TaC in Fm-3m, No. 225, In at the Ta position, rich limits set by the pure elements or spontaneous vacancies, ignoring other compounds | DFT (r2SCAN) (remark: not checked against measurements) | solution energy (Ta-rich, In from bulk In) 4.14 eV | solution energy (C-rich, In from bulk In) 3.51 eV